Computed values

formula & space group & system & method & calculated E_g^dir [eV] \\
\hline
Ga6InAlN8 & P-42m & +1% biaxial strain in the (001) plane, other dimensions held & HSE06@PBE & 2.649 \\